Simulation summary

Q: What does r2SCAN give for YAsS [#129]?
A: The hyperbolic bandwidth is 0.93 eV and the average interband contribution to Im(ε) in the 800–2500 nm range is 6.2.

Q: What does r2SCAN give for Y2MgRu [Pnma]?
A: The hyperbolic bandwidth is 0.00 eV and the average interband contribution to Im(ε) in the 800–2500 nm range is 38.